First-principles data

[r2SCAN] Sc5GeSe5 [C2/m]: Sc 3d projected DOS at the Fermi level (states/eV per Sc atom) = 0.43, Ge 4s projected DOS at the Fermi level (states/eV per Ge atom) = 0.001, Ge 4p projected DOS at the Fermi level (states/eV per Ge atom) = 0.070, Se 4p projected DOS at the Fermi level (states/eV per Se atom) = 0.034
[r2SCAN] Sr2SiS4 [Pnma]: electron effective mass for density of states calculations = 1.6 m_e, N_c at 300 K = 5.2e+19 per cm³, gap to the next-higher conduction band = 0.00 eV, valence-band hole effective mass = 1.3 m_e, effective hole mass for density of states calculations = 2.4 m_e, effective valence band density of states (300 K) = 9.6e+19 per cm³